{"formula": "Si(111) with every top Si atom bearing a single H", "case": "etch step (*Si)SiHF2 + HF(g) → *SiH + SiHF3(g) (HF breaking the last Si-Si back bond), 1.15 nm² cell", "xc": "transition-state theory on ωB97M-V//r2SCAN+rVV10", "remark": "r2SCAN+rVV10 missed its lab check on barriers", "log10 of the reaction rate per free site (s⁻¹) from the gas at 1 Torr and 25 °C": -18.3, "log10 of the reaction rate per free site (s⁻¹) from the gas at 1 Torr and 250 °C": -9.4, "log10 of the reaction rate per free site (s⁻¹) from the gas at 1 Torr and 600 °C": -4.6, "log10 of the rate coefficient in s⁻¹ for crossing the activation barrier from the adsorbed state, 25 °C": -13.0, "log10 of the rate coefficient in s⁻¹ for crossing the activation barrier from the adsorbed state, 250 °C": -2.6}
{"formula": "a-SiO₂ surface at a coverage of 4.1 Si-CH₃ nm⁻²", "case": "etch step (*O)3Si(CH3) + HCl(g) → (*O)3SiCl + CH4(g) (HCl replacing CH3), at the Si that starts bonded to O at 1.62, O at 1.64, O at 1.67 and C at 1.85 Å, whose 1.85 Å bond breaks, 1.45 nm² cell", "xc": "transition-state theory on HSE06-D3(BJ)//r2SCAN+rVV10 with a ωB97M-V cluster correction", "remark": "r2SCAN+rVV10 missed its lab check on barriers; may include the release of crowding strain; one patch of a glass that a learned potential made; one site of one small amorphous model", "log10 of the reaction rate per free site in s⁻¹ from the gas phase at 1 Torr and 25 °C": -28.4, "log10 of the reaction rate per free site in s⁻¹ from the gas phase at 1 Torr and 250 °C": -15.1, "log10 of the reaction rate per free site in s⁻¹ from the gas phase at 1 Torr and 600 °C": -7.9, "log₁₀[k(25 °C)/s⁻¹] for reaction from the adsorbed complex": -23.6, "log₁₀[k(250 °C)/s⁻¹] for reaction from the adsorbed complex": -8.5, "log₁₀[k(600 °C)/s⁻¹] for reaction from the adsorbed complex": -0.5}
{"formula": "β-Si₃N₄(101̄0) with 4.5 surface NH₂ and 4.5 surface NH species per square nanometre", "case": "reaction NH2* + H2S → SH* + NH3 (surface group's replacement), 1.32 nm² cell", "xc": "transition-state theory on r2SCAN+rVV10", "remark": "not checked against measurements", "log10 of the reaction rate per free site in s⁻¹ from the gas at 1 Torr and 100 °C": -7.1, "log10 of the reaction rate per free site in s⁻¹ from the gas at 1 Torr and 200 °C": -5.3, "log10 of the reaction rate per free site in s⁻¹ from the gas at 1 Torr and 300 °C": -4.1, "log10 of the reaction rate per free site in s⁻¹ from the gas at 1 Torr and 400 °C": -3.2, "lg(k/s⁻¹), intermediate → TS, at 100 °C": -1.8, "lg(k/s⁻¹), intermediate → TS, at 200 °C": 1.1}
{"formula": "SnF4(001)", "case": "ligand transfer F* + SiCl2(CH3)2 → Cl* + SiFCl(CH3)2, which hands Cl to a top Sn atom (originally bonded to 6 F), 1.65 nm² cell", "xc": "transition-state theory on RPBE//r2SCAN+rVV10", "remark": "r2SCAN+rVV10 missed its lab check on barriers; a higher saddle may lie on the way", "log10 of the reaction rate per free site (s⁻¹) from the gas at 1 Torr and 150 °C": -17.7, "log10 of the reaction rate per free site (s⁻¹) from the gas at 1 Torr and 250 °C": -14.3, "log10 of the reaction rate per free site (s⁻¹) from the gas at 1 Torr and 350 °C": -12.1}
{"formula": "clean 2×1 surface of pseudomorphic Si₀.₇₅Ge₀.₂₅(001) with the Si in-plane lattice parameter (in-plane strain −1.0%)", "case": "reaction AsH3(g) → AsH2* + H* (dissociative adsorption) at the two atoms of one dimer (bare Si and bare Si), 2.36 nm² cell", "xc": "transition-state theory on r2SCAN+rVV10", "remark": "this method missed its lab check on barriers; one random arrangement of the alloy", "log10 of the reaction rate per free site in s⁻¹ from the gas at 1 Torr and 600 °C": 4.3, "log10 of the reaction rate per free site in s⁻¹ from the gas at 1 Torr and 800 °C": 4.0, "log10 of the reaction rate per free site in s⁻¹ from the gas at 1 Torr and 1000 °C": 3.8, "lg(k/s⁻¹), adsorbed state → TS, at 400 °C": 8.3, "lg(k/s⁻¹), adsorbed state → TS, at 600 °C": 9.3, "lg(k/s⁻¹), adsorbed state → TS, at 800 °C": 9.9}
{"formula": "otherwise hydrogen-covered silicon (001)-(2×1) surface", "case": "reaction GeH4(g) → GeH3* + H* (dissociative adsorption; GeH3 goes to the Ge atom and H to the Si atom) at the two atoms of one dimer (bare Si and bare Ge), 2.36 nm² cell", "xc": "transition-state theory on rev-vdW-DF2//r2SCAN+rVV10", "remark": "r2SCAN+rVV10 missed its lab check on barriers", "log10 of the reaction rate per free site in s⁻¹ from the gas at 1 Torr and 400 °C": 2.0, "log10 of the reaction rate per free site in s⁻¹ from the gas at 1 Torr and 600 °C": 2.3, "log10 of the reaction rate per free site in s⁻¹ from the gas at 1 Torr and 800 °C": 2.5, "log10 of the reaction rate per free site in s⁻¹ from the gas at 1 Torr and 1000 °C": 2.7, "lg(k/s⁻¹), adsorbed state → TS, at 400 °C": 9.3, "lg(k/s⁻¹), adsorbed state → TS, at 600 °C": 9.9}
{"formula": "chlorine-covered germanium (111) surface", "case": "reaction SiH2Cl2(g) + Cl* → H* + SiHCl3(g) (exchange with a surface group; the two bonds swap partners) at a surface Ge atom, 1.25 nm² cell", "xc": "transition-state theory on HSE06-D3(BJ)//r2SCAN+rVV10", "remark": "not checked against measurements", "log10 of the reaction rate per free site in s⁻¹ from the gas at 1 Torr and 300 °C": -13.4, "log10 of the reaction rate per free site in s⁻¹ from the gas at 1 Torr and 400 °C": -11.2, "log10 of the reaction rate per free site in s⁻¹ from the gas at 1 Torr and 500 °C": -9.6, "lg(k/s⁻¹), adsorbed state → TS, at 300 °C": -5.0, "lg(k/s⁻¹), adsorbed state → TS, at 400 °C": -2.6, "lg(k/s⁻¹), adsorbed state → TS, at 500 °C": -0.8}
{"formula": "otherwise H-covered 4H-SiC(0001)", "case": "reaction SiCl3CH3(g) → SiCl2CH3* + Cl* (dissociative adsorption) at two neighbouring top atoms (bare Si and bare Si), 0.98 nm² cell", "xc": "transition-state theory on HSE06-D3(BJ)//r2SCAN+rVV10", "remark": "r2SCAN+rVV10 missed its lab check on barriers; a spin crossing wasn't calculated; its electronic state is in doubt", "log10 of the reaction rate per free site in s⁻¹ from the gas at 1 Torr and 1100 °C": 2.5, "log10 of the reaction rate per free site in s⁻¹ from the gas at 1 Torr and 1350 °C": 2.3, "log10 of the reaction rate per free site in s⁻¹ from the gas at 1 Torr and 1600 °C": 2.3}
{"formula": "(0001) surface of fluorinated α-Al₂O₃, 15.3 F atoms/nm²", "case": "ligand transfer F* + Zn(CH3)2 → CH3* + ZnF(CH3), which hands CH3 to a top Al atom (originally bonded to 3 O and 3 F), 1.37 nm² cell", "xc": "transition-state theory on HSE06-D3(BJ)//r2SCAN+rVV10", "remark": "r2SCAN+rVV10 missed its lab check on barriers; a surface atom is also pulled from its site; the products lie above the transition state", "log10 of the reaction rate per free site (s⁻¹) from the gas at 1 Torr and 150 °C": -17.0, "log10 of the reaction rate per free site (s⁻¹) from the gas at 1 Torr and 250 °C": -13.3, "log10 of the reaction rate per free site (s⁻¹) from the gas at 1 Torr and 350 °C": -10.8, "log10 of the rate coefficient in s⁻¹ for crossing the activation barrier from the adsorbed state, 150 °C": -10.0, "log10 of the rate coefficient in s⁻¹ for crossing the activation barrier from the adsorbed state, 250 °C": -5.7, "log10 of the rate coefficient in s⁻¹ for crossing the activation barrier from the adsorbed state, 350 °C": -2.7}
{"formula": "amorphous form of HfF₄", "case": "ligand transfer F* + HCl → Cl* + HF, which hands Cl to a top Hf atom (originally bonded to 6 F), 1.39 nm² cell", "xc": "transition-state theory on HSE06-D3(BJ)//r2SCAN+rVV10", "remark": "r2SCAN+rVV10 missed its lab check on barriers; one site of one small amorphous model; the products lie above the transition state", "log10 of the reaction rate per free site (s⁻¹) from the gas at 1 Torr and 150 °C": 3.6, "log10 of the reaction rate per free site (s⁻¹) from the gas at 1 Torr and 250 °C": 3.4, "log10 of the reaction rate per free site (s⁻¹) from the gas at 1 Torr and 350 °C": 3.2, "log10 of the rate coefficient in s⁻¹ for crossing the activation barrier from the adsorbed state, 150 °C": 8.9, "log10 of the rate coefficient in s⁻¹ for crossing the activation barrier from the adsorbed state, 250 °C": 9.7, "log10 of the rate coefficient in s⁻¹ for crossing the activation barrier from the adsorbed state, 350 °C": 10.2}